Calculated properties

[hybrid DFT (HSE06)] trigonal FeCoNi2 in P-3m1 (remark: doubtful: the run may have ended in a false, metastable or unconverged electronic or spin state): density of states within about 0.2 eV of the Fermi level = 0.479 states/eV per atom, spin polarisation near the Fermi level = -55.16 %
[DFT-PBEsol] MgMnRhPt in F-43m, (110) surface, 8.6 Å film: density of states within about 0.2 eV of the Fermi level = 0.731 states/eV per atom, spin polarisation near the Fermi level = 34.62 %, largest spin moment on one atom = 3.828 μB
[AM05] rhombohedral Fe(0001) in R-3m, thickness t = 19.3 Å: density of states within about 0.2 eV of the Fermi level = 1.305 states/eV per atom
[DFT-PBEsol] ZrMoGe in Pnma, (001) surface, 8.3 Å film: density of states within about 0.2 eV of the Fermi level = 0.657 states/eV per atom